Compound, System, Theory, Remark, Thermodynamic transition level ε(0/-1) relative to the valence band maximum of amorphous InGaZnO₄ [eV]
V_O–F complex near the a-SiO₂/a-InGaZnO₄ interface, 0.1 Å into the amorphous SiO2 from interface 2, HISS, one site in one model; a metastable level in HSE06; the glass itself may hold the carrier; the same calculation in HSE06 missed its lab check, 2.81